PBEsol gives Co3 Ni3 Pt2 in R3m an average volume per atom of 11.9 A^3/atom.

MACE-MPA-0+D3(BJ) (machine-learned potential) gives Hg3Zn2S5 in R3m an average volume per atom of 23.3 A^3/atom.